Computed values

substitutional N at the O site in a-InGaZnO with In:Ga:Zn = 1:1:2, O site, original bond lengths Zn–O 1.98 Å, In–O 2.11 Å, Zn–O 2.13 Å, In–O 2.21 Å by r²SCAN (remark: a learned potential made the glass; not checked against measurements, and a related check on crystals missed; one site in one model) → energy change on filling the oxygen vacancy from ½N<sub>2</sub> (charge +2 before and -1 after, Fermi level at the conduction band edge, negative if favourable) 0.25 eV
Cl_O in amorphous In-Ga oxide (In:Ga = 1:2), at an O position whose bonds measured 1.94 and 1.97 Å to Ga and 2.19 Å to In before the defect was introduced by DD-PBE0 (remark: a learned potential made the glass; not checked against measurements; one site in one model) → energy change on filling the oxygen vacancy from ½Cl<sub>2</sub> (charge +2 before and +1 after, Fermi level at the conduction band edge, negative if favourable) -1.70 eV
F_O in amorphous In-Zn oxide (In:Zn = 1:5), on the site of a host O formerly bound to Zn (1.96 Å), Zn (1.99 Å), Zn (2.01 Å) and Zn (2.09 Å) by HSE06 (remark: a learned potential made the glass; not checked against measurements; one site in one model; includes a lasting rearrangement of the glass) → energy change on filling the oxygen vacancy from ½F<sub>2</sub> (charge 0 before and +1 after, Fermi level at the conduction band edge, negative if favourable) -5.16 eV, energy change on filling the oxygen vacancy from ½F<sub>2</sub> (charge +2 before and +1 after, Fermi level at the conduction band edge, negative if favourable) -4.56 eV